Simulation summary

Calculations on orthorhombic PaCa2N3 (Immm, #71) with r²SCAN yield an avg. Bader charge (Ca) of 1.45 e, an avg. Bader charge (Pa) of 2.46 e and an avg. Bader charge (N) of -1.79 e.
Calculations on orthorhombic Sn3Nb12As (Pmmm, #47) with r²SCAN yield a g(E_F) of 1.20 per eV per atom.
Calculations on orthorhombic PdRh5Sc6 (Immm, #71) with r²SCAN yield a reflectance dip wavelength of 430 nm and a reflectance at the dip of 27 %.
Calculations on C6H6N4O2 (P-1) with r2SCAN with spin–orbit coupling yield a r²SCAN energy gap with spin-orbit interaction of 2.67 eV.
With HSE, we obtain for trigonal IrBiYO6 (P-31c, #163) a computed direct band gap of 1.05 eV.
With r2SCAN+rVV10, we obtain for orthorhombic Y5Ge2Sb2 (Cmce, #64) a DOS at E_F with SOC of 0.77 per eV per atom.
Calculations on monoclinic Zr2AgNa3Se6 (C2/m, #12) with r²SCAN yield a ΔH_f of -1.4 eV per atom.
Calculations on rhombohedral GaCuSrBa (R3m, #160) with r2SCAN+rVV10 yield an unscreened Drude plasma frequency ħω_p of 2.56 eV, a lowest principal unscreened plasma frequency of 1.88 eV, a lowest plasmon excitation energy of 9.10 eV, a plasmonic FOM (−Re ε/Im ε) at 633 nm of 0.97, an opaque-surface solar absorptance α_sol of 37 % and a light transmittance τ_v of a 10 nm layer of 49 %.
Calculations on trigonal RhBiSbO6 (P-31c, #163) with r²SCAN yield a site-averaged Rh spin moment (incl. induced contributions) of 0.92 μ_B.
With HSE, we obtain for monoclinic WOF3 (C2/m, #12) a computed direct band gap of 0.72 eV.
With r2SCAN+U+rVV10, we obtain for monoclinic FeAs4F18 (P21/c, #14) a cell volume per atom of 14 Å^3/atom.
With r2SCAN+rVV10, we obtain for C14H10O4S2 (C2/c) a ΔH_f of -0.3 eV per atom.